formula & system & theory & mean anion displacement between the two polarization states, relative to the cations [Å] & path-averaged effective charge of an anion [e] \\
\hline
HfO$_{2}$ in the polar orthorhombic Pca2_1 phase & coherent (nucleation-free) switching through Pbcm, oxygen shifting across the cation planes, (011) film, -1% biaxial strain & r2SCAN+rVV10 & 0.675 & -2.03 \\